First-principles data

1. reaction Si2H6* → 2 SiH3* on Ni-terminated δ-Ni2Si(100) (axes b < a < c) precovered with 13.4 Si per nm², lateral cell area: 1.05 nm²: optB88-vdW//rev-vdW-DF2 (remark: the same calculation in rev-vdW-DF2 missed its lab check on clean surfaces' barriers; the surface itself rearranges) activation barrier for the back reaction starting from separately adsorbed products 2.64 eV
2. the reaction N2O* → N2* + O* on Mo(110) precovered with 2.3 acac per nm², 1.75 nm² cell, acac: acetylacetonate: RPBE//rev-vdW-DF2 (remark: the layer rearranges into a higher form than its reference, and a lower one may exist; the layer has a lower arrangement that the search missed) activation barrier for the back reaction starting from separately adsorbed products 2.79 eV